Calculations on one NH3 molecule in bond-switch-generated a-SiO$_{2}$ of normal density (bottleneck geometry for a single cell: centre to nearest atom of the empty glass 2.33 Å, ring composition 7 Si and 7 O, shortest guest–glass separation H···O 1.99 Å) with PBE0-D3(BJ) on r2SCAN+rVV10 geometries (remark: not checked against measurements; the glass is a bond-switching model) yield a permeation energy barrier ΔE$_{perm}$ (top of the easiest pathway through the glass, with the free gas as zero) of 0.55 eV and an energy barrier for diffusion along the easiest path through the glass (highest point minus lowest-energy site) of 1.40 eV.

Calculations on one Kr atom in OSG network (SiCOH) of composition Si$_{27}$C$_{18}$O$_{45}$H$_{54}$ with 1.5 silicon atoms per CH3 group with r2SCAN+rVV10 (remark: not checked against measurements; the glass is a bond-switching model; in some cells one of the path's saddles is unconfirmed, so the barrier may be too low) yield a median of E$_{TS}$ − E$_{gas}$ for permeation over 5 cells (TS: highest point of the easiest path through the glass, gas: free-gas reference state) of 0.25 eV, an E$_{perm}$ incl. ZPE (top of easiest path through the glass vs. free gas, median of 5 cells) of 0.26 eV, a median of E$_{TS}$ − E$_{min}$ for diffusion over 5 cells (TS: highest point of the easiest path through the glass, min: lowest-energy site) of 0.50 eV and a zero-point-corrected migration barrier (maximum along the most favorable pathway through the glass, referenced to the deepest site, median of 5 simulation cells) of 0.50 eV.